DFT results

Crystal	Symmetry	Method	Theoretical band-gap energy [eV]
Pb5Sn3	P-43m	DFT (PBEsol)	0.0